The reaction HF(g) → HF(surface, split or whole) on H-terminated 4H-SiC(000-1) (one H per top C atom) after adsorption of 1.0 HF per nm² (0.98 nm² cell) was studied in (RPA+rSE)@PBEsol//r²SCAN+rVV10 (remark: r2SCAN+rVV10 missed its lab check on metals; a rebuilt layer, which a real surface needn't reach; on the hexagonally stacked one of this polytype's two terraces), where its mean reaction energy (from zero up to this coverage) equals -0.93 eV.
Within HSE06//r²SCAN+rVV10, the reaction 1/2 H2(g) → H(surface) on H-terminated Ge(111) (one H per top Ge atom) with 4.8 H per nm² additionally adsorbed (1.25 nm² cell) (remark: r2SCAN+rVV10 missed its lab check on metals; a rebuilt layer, which a real surface needn't reach) is found to have a mean reaction energy (from zero up to this coverage) of 0.22 eV and a mean reaction energy (from 3.2 per nm² up to this coverage) of 0.14 eV.